Computed values

NaN3 (space group R-3m), P(N) (4-fold site), 1 in every 39 substituted by r2SCAN => a 3.660 Å, cell length c 15.33 Å, mean nearest-neighbor distance dNN of the dopant site 1.574 Å, lattice volume change on a per-atom basis 3.284 %
Mg3ZnO4 (space group P-43m) by r2SCAN => a 4.555 Å
Ca2PdCuAl4 (space group Amm2) by r2SCAN => a 7.179 Å, lattice constant b 4.159 Å, cell length c 10.47 Å
Sr4Pd6Cu2SnSb7 (space group Imm2), pair in the far arrangement by r2SCAN => a 9.257 Å, lattice constant b 9.363 Å, cell length c 21.50 Å, shortest Sn–Sn distance 6.583 Å
AgRa2ReO6 (space group Fm-3m) by r2SCAN => a 8.554 Å, ρ_calc 8.937 g cm⁻³, nearest-neighbor distance averaged over all atoms 2.169 Å, average O nearest-neighbor distance 1.890 Å
Hf5Si3 (space group P63/mcm), Fe(Hf) (15-fold site), 1 in every 20 substituted by r2SCAN => a 7.834 Å, cell length c 5.490 Å, mean distance between the dopant and its 15 nearest neighbours 3.144 Å, lattice volume change on a per-atom basis -0.919 %
Zr2GaC (space group R-3m), Cd(Ga), 14.3% Cd doping by r2SCAN => a 3.334 Å, cell length c 21.28 Å, mean distance between the dopant and its 12 nearest neighbours 3.172 Å, lattice volume change on a per-atom basis 1.240 %
VWN2 (space group P3m1), Mn(V) (site 3 of 3), 1 in every 12 substituted by r2SCAN => a 2.816 Å, cell length c 16.50 Å, mean distance between the dopant and its 6 nearest neighbours 2.164 Å, lattice volume change on a per-atom basis 0.520 %
rhombohedral MoS2, Ge(Mo), 1 in every 16 substituted by r²SCAN+D3(BJ) => a 3.199 Å, cell length c 18.27 Å, mean distance between the dopant and its 6 nearest neighbours 2.425 Å, lattice volume change on a per-atom basis 0.823 %
Zr3MoAl2N2 (space group P3m1), Hf(Zr) (site 1 of 3), 1 in every 12 substituted by r2SCAN => a 3.195 Å, cell length c 14.02 Å, mean distance between the dopant and its 3 nearest neighbours 2.193 Å, lattice volume change on a per-atom basis -0.288 %
Mg14CuBi (space group P-6m2) by r2SCAN => a 6.296 Å, cell length c 10.23 Å
Ag2CdSnS3Se (space group Cm), Cl(S) (site 1 of 2), 16.7% Cl doping by r2SCAN => a 8.427 Å, lattice constant b 8.090 Å, cell length c 7.486 Å, mean distance between the dopant and its 4 nearest neighbours 2.795 Å, lattice volume change on a per-atom basis 2.858 %
FeCo7Ni2 (space group P3m1) by PBEsol => a 2.455 Å, cell length c 19.98 Å
Hf4SSeTe6 (space group Pm) by r²SCAN+D3(BJ) => a 6.608 Å, lattice constant b 3.819 Å, cell length c 13.88 Å, conventional-cell β 90.02 degrees
Be2SSe (space group P-4m2), As(S), 12.5% As doping by r2SCAN => a 3.563 Å, cell length c 5.021 Å, mean distance between the dopant and its 4 nearest neighbours 2.216 Å, lattice volume change on a per-atom basis 1.036 %
MoSi2-type Cr2Al, Ir(Al), 1 in every 9 substituted by r2SCAN => a 2.921 Å, cell length c 8.680 Å, mean distance between the dopant and its 14 nearest neighbours 2.714 Å, lattice volume change on a per-atom basis -0.025 %
WMo3Se5Te3 (space group Pm) by r²SCAN+rVV10 => a 5.868 Å, lattice constant b 3.392 Å, cell length c 13.54 Å
VRuPtNi (space group Pmmm) by r2SCAN => a 3.561 Å, lattice constant b 3.719 Å, cell length c 3.917 Å
RbGaPH (space group P3m1), Ba(Rb), 1 in every 9 substituted by r2SCAN => a 4.022 Å, cell length c 6.040 Å, mean distance between the dopant and its 3 nearest neighbours 2.566 Å, lattice volume change on a per-atom basis -0.850 %
PdSi3P4 (space group I-42m), As substituting for Si (site 1 of 2), 1 in 12 by r2SCAN => a 5.295 Å, cell length c 10.50 Å, mean distance between the dopant and its 4 nearest neighbours 2.355 Å, lattice volume change on a per-atom basis 1.068 %
BaHf4S8 (space group R-3m) by r2SCAN => a 7.233 Å, cell length c 22.83 Å
wolframite-type MgWO4 (space group P2/c), P(O) (next to 1 W), 1 in every 16 substituted by HSE06 => a 4.842 Å, lattice constant b 6.303 Å, cell length c 4.934 Å, mean nearest-neighbor distance dNN of the dopant site 1.725 Å, lattice volume change on a per-atom basis 12.87 %
CuGa2AsSe2 (space group I-4m2), Bi(Se), 1 in every 10 substituted by r2SCAN => a 3.981 Å, cell length c 17.14 Å, mean distance between the dopant and its 4 nearest neighbours 2.654 Å, lattice volume change on a per-atom basis 2.240 %
SbBO3, freestanding sheet by HSE06 => a 4.781 Å, lattice constant b 4.808 Å, geometric thickness (center to center of the outermost atoms) 3.673 Å